DFT results

Formula	Case	Functional	Remark	Result
α-cristobalite SiO2(101) slab terminated by 2.4 Me3SiO and 2.4 OH groups per nm² of surface	F atom (bonded to Si of the surface) of reacted NF3 (split into CH3F2N (with CH3 from the slab, with no bond to the surface) and F (on Si)), coverage 0.61 per nm²	HSE06 ΔSCF on r2SCAN+rVV10 geometries	not checked against measurements; one of several forms of this termination; other products may be lower	F 1s XPS chemical shift referenced to the F atom bonded to N in the free NF3 molecule -3.94 eV
clean RuAl(110) slab	F atom (bonded to C, and to Ru of the surface) of intact adsorbed CF3, coverage 1.00 per nm²	PBEsol ΔSCF on r2SCAN+rVV10 geometries	not checked against measurements; at best metastable, as a reacted form is lower	ΔBE(F 1s) vs. F bonded to H in HF(g) (adsorbate-free surface work function Φ added) -3.99 eV
Ru(0001), with a quarter layer of O in hcp hollows (2×2)	F atom (in a molecule with no bond to the surface; bonded to Cl; F-Cl 1.70 Å) of intact adsorbed ClF3, coverage 0.99 per nm²	PBEsol ΔSCF on r2SCAN+rVV10 geometries	not checked against measurements; partly dissociated, with a bond stretched by over 18%; at best metastable, as a reacted form is lower; a charge-transfer final state, so the main line may lie higher	F 1s binding energy shift relative to F bonded to Cl in gas-phase ClF3 (1.61 Å from its heavy neighbor), with the adsorbate-free surface's work function added -6.17 eV
hydroxylated α-Al2O3(0001), with 15.3 bridging OH per nm²	F atom (bonded to W; accepting an H bond from O; one of 4 alike) of intact adsorbed WOF4, coverage 0.73 per nm²	HSE06 ΔSCF on r2SCAN+rVV10 geometries	not checked against measurements; less sure, as electrons probably drifted into a level that the hole pulls down	F 1s XPS chemical shift referenced to the F atom bonded to W in the free WOF4 molecule -2.29 eV
Ge	F_i–C_Ge center, at the measured lattice, charge +1, atom: F with 2 Ge at 1.88 to 1.94 Å, part of the defect	PBEsol ΔSCF on r2SCAN geometries	such values missed their lab check, which had only other elements; one k-point can split like atoms by about 0.3 eV	F 1s core-level shift with respect to the fluorine interstitial in the -1 charge state 3.57 eV
bare Ir(111) slab	F atom (bonded to Ir of the surface; one of 2 alike) of reacted NF3 (split into FN (on Ir) and 2 × F (on Ir)), coverage 0.98 per nm²	PBEsol ΔSCF on r2SCAN+rVV10 geometries	not checked against measurements; other products may be lower	ΔBE(F 1s) vs. F bonded to N in NF3(g) (adsorbate-free surface work function Φ added) -7.18 eV
bare Mo(110) slab	F atom (bonded to 3 Mo of the surface) of adsorbed atomic F, coverage 0.89 per nm²	RPBE ΔSCF on r2SCAN+rVV10 geometries	not checked against measurements	ΔBE(F 1s) vs. F bonded to H in HF(g) (adsorbate-free surface work function Φ added) -5.27 eV
(2×1)-reconstructed Si(100) surface with each dimer atom capped by one H	F atom (in CHF2; bonded to C; one of 2 alike) of reacted CF2 (turned into CHF2 (with H from the slab, on Si)), coverage 0.85 per nm²	r2SCAN ΔSCF on r2SCAN+rVV10 geometries	not checked against measurements; other products may be lower	F 1s XPS chemical shift referenced to the F atom bonded to C in the free CF2 molecule -4.22 eV; initial-state contribution to the F 1s core-level shift relative to F bonded to C in gas-phase CF2 -1.95 eV; F 1s core-level shift minus its initial-state part, relative to F bonded to C in gas-phase CF2 -2.27 eV
amorphous HfO2 with 6.7 OH per nm²	F atom (bonded to Mo, and to Hf of the surface) of intact adsorbed MoF6, coverage 0.84 per nm²	r2SCAN ΔSCF on r2SCAN+rVV10 geometries	not checked against measurements; one small patch, and a learned potential made the glass; partly dissociated, with a bond stretched by over 18%; a bond of the surface opens	F 1s XPS chemical shift referenced to the F atom bonded to Mo in the free MoF6 molecule -4.04 eV; initial-state contribution to the F 1s core-level shift relative to F bonded to Mo in gas-phase MoF6 -2.97 eV; F 1s core-level shift minus its initial-state part, relative to F bonded to Mo in gas-phase MoF6 -1.07 eV
amorphous InGaZnO4 with 6.9 OH per nm²	F atom (bonded to Si; F-Si 1.63 Å; one of 2 alike) of intact adsorbed SiF4, coverage 0.86 per nm²	HSE06 ΔSCF on r2SCAN+rVV10 geometries	not checked against measurements; one small patch, and a learned potential made the glass; the surface is metastable, as it has a lower form; a bond of the surface opens	F 1s XPS chemical shift referenced to the F atom bonded to Si in the free SiF4 molecule -4.03 eV
clean (001)-oriented C54 TiSi2 surface	F atom (bonded to C; F-C 1.30 Å) of intact adsorbed hexafluorobutadiene, coverage 0.64 per nm²	r2SCAN ΔSCF on r2SCAN+rVV10 geometries	not checked against measurements; the thin slab distorts; the surface is metastable, as it has a lower form; at best metastable, as a reacted form is lower; a charge-transfer final state, so the main line may lie higher	F 1s binding energy shift relative to F bonded to C in gas-phase C4F6 (1.31 Å from its heavy neighbor), with the adsorbate-free surface's work function added -1.90 eV; final-state (screening) part of the F 1s shift (relative to F bonded to C in gaseous C4F6, 1.31 Å from its heavy neighbour, after adding the adsorbate-free surface's work function) -2.11 eV
β-Si3N4(0001) slab terminated by 6.0 NH2 and 6.0 NH per square nanometer of surface	F atom (in F5H5HfN3W; bonded to W) of the adsorbed product of the step Hf-N-H* + WF6 → Hf-N-WF5* + HF (earlier: HfCl4 binds at N-H and loses Cl as HCl, then NH3 replaces the grafted group's Cl with NH2, releasing HCl (three times)), coverage 0.67 per nm²	PBEsol ΔSCF on r2SCAN+rVV10 geometries	not checked against measurements; the product may have lower forms	F 1s XPS chemical shift referenced to the F atom bonded to W in the free WF6 molecule -5.68 eV